Simulation summary

Crystal & Theory & Remark & Result \\
\hline
Cl on Se's site beside Cl on Se's site across the layer in free-standing monolayer 2H-WSe2 & r²SCAN+rVV10 & a lower bound, as the guest's own compounds aren't counted; not checked against measurements & formation energy when neutral (W-rich, with Cl from Cl2 gas) -0.03 eV; formation energy when neutral (Se-rich, with Cl from Cl2 gas) 1.59 eV \\
Mg_S in free-standing monolayer 2H-WS2 & r²SCAN+rVV10 & a lower bound, as the guest's own compounds aren't counted; not checked against measurements & formation energy when neutral (W-rich, with Mg from hcp Mg) 2.23 eV; formation energy when neutral (S-rich, with Mg from hcp Mg) 3.50 eV \\